Computed values

## CaGe (Cmcm, No. 63), +1.5% biaxial strain in the (001) plane
PBEsol results
remark: doubtful
mean Fermi speed: 3.778 10⁵ m/s

## CsCl-type FeSi, +2% biaxial strain in the (110) plane, other dimensions held
r2SCAN results
remark: doubtful
mean Fermi speed: 1.524 10⁵ m/s

## Zr2RuZn (P4/mmm, No. 123)
r2SCAN results
remark: doubtful
mean Fermi speed: 3.628 10⁵ m/s

## L12 TiPd3 (Pm-3m, No. 221), -0.75% biaxial strain in the (111) plane
PBEsol results
mean Fermi speed: 2.121 10⁵ m/s
strain energy Es: 2.195 meV per atom
mean biaxial stress (tension positive): -3.314 GPa

## La2CdSi (Pmmm, No. 47)
r2SCAN+SOC results
remark: doubtful
mean Fermi speed: 2.861 10⁵ m/s

## MnAgZnIn (P4mm, No. 99)
r2SCAN results
mean Fermi speed: 6.057 10⁵ m/s
largest atomic spin magnetic moment: 3.784 μB

## CuAg (P4/nmm, No. 129)
rev-vdW-DF2 results
remark: doubtful
mean Fermi speed: 10.84 10⁵ m/s

## Ga2Al (P4/mmm)
PBEsol results
mean Fermi speed: 10.67 10⁵ m/s
polarization-averaged intraband plasma energy: 10.89 eV
basal-plane Drude plasma energy ħω_p: 10.74 eV
intraband plasma frequency ωp (E ∥ c): 11.19 eV
orientation-averaged ρλ product: 5.916 10⁻¹⁶ Ω m²
in-plane ρ0 × λ (⊥ c): 6.006 10⁻¹⁶ Ω m²

## TiAl3 (Pmmm, No. 47)
BEEF-vdW results
remark: doubtful
mean Fermi speed: 3.770 10⁵ m/s

## SrLiCu2 (R-3m, No. 166)
sX-LDA results
mean Fermi speed: 7.374 10⁵ m/s

## BaCu (R-3m, No. 166)
rev-vdW-DF2 results
remark: doubtful
mean Fermi speed: 3.520 10⁵ m/s

## CdAg (R-3m, No. 166)
HISS results
remark: doubtful
mean Fermi speed: 14.87 10⁵ m/s

## MgCu2Zn (P4/mmm)
WC results
remark: doubtful
mean Fermi speed: 11.67 10⁵ m/s

## WMoAl2 (Pmmm, No. 47)
LDA results
remark: doubtful
mean Fermi speed: 5.935 10⁵ m/s

## CdNbNi2 (P4/mmm, No. 123)
vdW-DF-C09 results
remark: doubtful
mean Fermi speed: 3.747 10⁵ m/s

## ZrZnAl2 (P4/mmm, No. 123)
SCAN+rVV10 results
remark: doubtful
mean Fermi speed: 8.468 10⁵ m/s